DFT results

RhCo4 [I4/mmm] by DFT (r2SCAN) (remark: without LO-TO splitting) => highest phonon wavenumber at q = 0 (without LO–TO splitting) 266 cm⁻¹
CaZn3Ge2 [C2/m] by DFT-PBEsol (remark: without LO-TO splitting) => highest phonon wavenumber at q = 0 (without LO–TO splitting) 238 cm⁻¹
Ti6Bi2N [P-3m1] by PET-OMAD-S (machine-learned potential) (remark: without LO-TO splitting) => highest phonon wavenumber at q = 0 (without LO–TO splitting) 573 cm⁻¹
Ti6Co7 [R-3m] by MEAM (force field) (remark: without LO-TO splitting) => highest phonon wavenumber at q = 0 (without LO–TO splitting) 385 cm⁻¹